Computed values

According to RPBE ΔSCF on r2SCAN+rVV10 geometries, a surface Ti atom (bonded to 7 Si, and to F of the adsorbate; level with the adsorbate-free surface's top heavy atom; one of 2 alike) beside reacted octafluorocyclobutane (split into F (on Ti), C4F5 (on Ti) and 2 × F (on Si and Ti)) on TiSi2(001) (Strukturbericht C54, clean surface) (surface concentration Γ = 0.64 nm⁻²) (remark: its lab check passed, but had no case like this; the thin slab distorts; the surface is metastable, as it has a lower form; other products may be lower) has a titanium 2p3/2 core-electron binding energy shift (ΔCEBE) from the same level in the substrate of 0.65 eV.

According to RPBE ΔSCF on r2SCAN+rVV10 geometries, a surface Ti atom (bonded to 5 N, and to I of the adsorbate; 0.1 Å below the adsorbate-free surface's top heavy atom; one of 4 alike) beside intact adsorbed HfI4 on bare (100) face of TiN (surface concentration Γ = 0.86 nm⁻²) (remark: its lab check passed, but had no case like this) has a titanium 2p3/2 core-electron binding energy shift (ΔCEBE) from the same level in the substrate of 0.00 eV.

According to PBEsol ΔSCF on r2SCAN+rVV10 geometries, a surface Ti atom (bonded to 5 O, and to Br of the adsorbate; 0.5 Å below the adsorbate-free surface's top heavy atom) beside reacted HBr (split into Br (on Ti) and H (on O)) on bare TiO2 anatase (101) surface (surface concentration Γ = 0.86 nm⁻²) (remark: its lab check passed, but had no case like this; other products may be lower; less sure for a transition metal in a compound) has a titanium 2p3/2 core-electron binding energy shift (ΔCEBE) from the same level in the substrate of -0.08 eV.